compound  theory  E_f [eV per atom]  lab value
fluorite-type lanthanum dihydride  rev-vdW-DF2  -0.67  formation enthalpy -49.6 kcal/mol (from dissociation pressures)